{"formula": "4H-SiC", "case": "defect pair of C on the Si site and Mg incorporated on the Si sublattice, 4H polytype, charge 0, spin 1, on the hexagonal site of Si and the quasi-cubic site of Si, about C1 symmetry, nucleus: Si with 4 C at 1.85 to 1.88 Å, 1.85 Å from the atom with the most spin", "xc": "HSE", "remark": "the ground state is unsure; the isotropic part lacks core polarization", "isotropic ²⁹Si hyperfine coupling a [MHz]": 28.6, "axial ²⁹Si hyperfine coupling b (A∥ = a + 2b) [MHz]": 0.53}
{"formula": "Si", "case": "defect pair of a substitutional Pt impurity and a substitutional Sn impurity, charge -1, spin 1/2, about C1 symmetry, nucleus: Si with 4 Si at 2.31 to 2.36 Å, 3.88 Å from the atom with the most spin", "xc": "r2SCAN on HSE06 geometries", "remark": "sensitive to the k-mesh; the isotropic part lacks core polarization", "isotropic ²⁹Si hyperfine coupling a [MHz]": -32.5, "axial ²⁹Si hyperfine coupling b (A∥ = a + 2b) [MHz]": -2.78}